First-principles data

| Compound | Symmetry | Functional | Lowest zone-centre optic mode frequency (negative when imaginary) [cm^-1] |
|---|---|---|---|
| Lu3ZrAs4 | Cmmm | PET-OMat-S (machine-learned potential) | 71.56 |